## MgSb2O6 (space group P42/mnm), -1.5% biaxial strain in the (001) plane
GGA-PBE results
remark: without LO-TO splitting
highest optical phonon frequency at Γ: 772 cm-1

## GeSiO4 (space group Cmmm), -0.8% biaxial strain in the (001) plane
rigid-ion Morse (force field) results
remark: without LO-TO splitting
highest optical phonon frequency at Γ: 1018 cm-1

## Co1 Ge2 Pt1 (space group Pmc2$_{1}$)
SevenNet-l3i5 (machine-learned potential) results
remark: without LO-TO splitting
highest optical phonon frequency at Γ: 253 cm-1

## Ba1 Fe2 Hf1 O6 (space group R32)
PET-OMat-S (machine-learned potential) results
remark: not the ground state; without LO-TO splitting
highest optical phonon frequency at Γ: 687 cm-1

## ScTiIr4 (space group F-43m)
PET-MAD-S 1.6 (machine-learned potential) results
remark: without LO-TO splitting
highest optical phonon frequency at Γ: 291 cm-1

## Ba1 Hf1 O6 Pb1 Sr1 (space group Pmm2)
SevenNet-0 (machine-learned potential) results
remark: without LO-TO splitting
highest optical phonon frequency at Γ: 719 cm-1

## B4 N5 Sc1 (space group R3m)
SevenNet-0 (machine-learned potential) results
remark: without LO-TO splitting
highest optical phonon frequency at Γ: 1266 cm-1

## ordered Ge$_{0.125}$Si$_{0.875}$ (space group Amm2), at 3 GPa
PET-OMAD-S (machine-learned potential) results
remark: without LO-TO splitting
highest optical phonon frequency at Γ: 515 cm-1